Calculated properties

formula & symmetry & case & theory & remark & surface energy per unit area [J/m2] \\
\hline
monoclinic Ag2 In2 S5 Zn1(010) surface & Cm & 7.9 Å film & r2SCAN meta-GGA & - & 0.45 \\
tetragonal Au4 Si1(110) surface & I-42m & 15.9 Å film & HSEsol & doubtful: it includes the strain energy of another functional's geometry & 1.05 \\
cubic Fe1 Mo1 Ta2(110) surface & Fm-3m & 6.6 Å film & DFT (PBEsol) & doubtful & 3.07 \\
trigonal Al1 Ga3 P1 Sb3(11-20) surface & P3m1 & 8.4 Å film & HSE06 hybrid DFT & - & 0.44 \\
PbTe3 & P4/nmm & (100) surface, 13.4 Å film & r2SCAN meta-GGA & doubtful: the reference from which the result counts may be unsound & 0.12 \\
monoclinic C1 S5 Y5(100) surface & C2/m & 11.5 Å film & HISS & doubtful: it includes the strain energy of another functional's geometry & 1.41 \\
tetragonal Ir5 Mo4 V1(101) surface & P4/mmm & 10.8 Å film & SevenNet-0 (machine-learned potential) & - & 2.81 \\
Ir3Rh & I4/mmm & (100) surface, 9.5 Å film & DFT (PBEsol) & - & 3.21 \\
monoclinic Pd7 Pt3(100) surface & C2/m & 13.7 Å film & EAM (force field) & - & 2.29 \\
IrIn & C2/m & (100) surface, 6.5 Å film & MS-PBEl & doubtful: it includes the strain energy of another functional's geometry & 0.94 \\
Ti3Ta & Imm2 & (100) surface, 7.0 Å film & HSE06 hybrid DFT & doubtful: it includes the strain energy of another functional's geometry & 2.20 \\
Ba2CaFeO6 & Fm-3m & (110) surface, 8.7 Å film & HSE06 hybrid DFT & doubtful: it includes the strain energy of another functional's geometry & 0.94 \\
cubic Ag1 Cu1 In1 Sc1(110) surface & F-43m & 9.2 Å film & HSE12 & doubtful: it includes the strain energy of another functional's geometry & 1.29 \\
Pt8Ag & I4/mmm & (100) surface, 20.2 Å film & PET-OMAD-S (machine-learned potential) & - & 1.86 \\
monoclinic Cu1 Sc1 Sr1 Te3(010) surface & P2₁/m & 10.5 Å film & optB88-vdW & doubtful: it includes the strain energy of another functional's geometry & 0.74 \\
orthorhombic Mg1 Te3 Zn2(110) surface & C222₁ & 11.8 Å film & r2SCAN meta-GGA & - & 0.46 \\